## a-InGaZnO₄ model prepared by cooling at 270 K/ps, O atom (bonded to 1 Ga and 2 Zn; to 1 In, 1 Ga and 2 Zn without the defect; 2.52 Å from the defect) at an O vacancy (charge +2; the missing O was bonded to 1 Ga and 2 Zn; nearest metals Zn at 2.2 Å, Zn at 2.4 Å, Ga at 2.5 Å, Ga at 2.7 Å and Ga at 2.7 Å)
HSE06 on r2SCAN geometries results
remark: such values missed their lab check; a learned potential made the glass; includes a lasting rearrangement of the glass; the sign means little, as η is near 1
C_Q (e²qQ/h) of ¹⁷O: -4.50 MHz